Computed values

1. AlLuTe₃ in No. 160, neutral Va_Te center: HSE06+D3 change of the net moment by a vacancy 0.00 μB
2. gamma-tristrontium tungstate, neutral Va_O center: r2SCAN change of the net moment by a vacancy 0.00 μB